First-principles data

formula	symmetry	system	theory	remark	result	experimental value
intermetallic GdFe$_{2}$Ni$_{3}$	P6/mmm, No. 191	-	GGA-PBE	-	ρ 8.63 g/cm^3; energy above the convex hull of competing phases 66 meV per atom; cohesive energy of the solid 4.82 eV atom⁻¹; density of states at the Fermi level 0.80 per eV per atom	-
YFeN2	I-42d	-	r²SCAN	-	formation energy -0.87 eV atom⁻¹	-
NdRuSi$_{2}$ (neodymium ruthenium silicide)	P2$_{1}$/m, No. 11	-	GGA-PBE	4f moments left out	magnetic moment 0.00 Bohr magnetons per atom	-
pyroxene CaGe$_{2}$MnO$_{6}$	-	-	r2SCAN+U	-	calculated minimum direct energy gap 2.20 eV	-
NbRhSb (niobium rhodium antimonide)	P6$_{3}$mc, No. 186	-	r²SCAN	-	magnetic moment 0.00 Bohr magnetons per atom	-
Rb$_{2}$HfO$_{3}$ (rubidium hafnium oxide)	P6$_{3}$/mcm, No. 193	-	GGA-PBE	-	calculated minimum direct energy gap 2.96 eV	-
LiTi$_{3}$O$_{5}$ (lithium titanium oxide)	Cm, No. 8	element: Li	derived from the filling of voids (a learned potential's choice of filling)	-	specific capacity Q at full Li insertion 113 mAh/g	-
Pb3O2(SO4)	Cmcm	-	r2SCAN+rVV10	-	ρ 7.11 g/cm^3; energy above the convex hull of competing phases 49 meV per atom; cohesive energy of the solid 4.41 eV atom⁻¹	Pb3O2(SO4) (α, P21/m): density = 7.7 g/cm³ (measured density)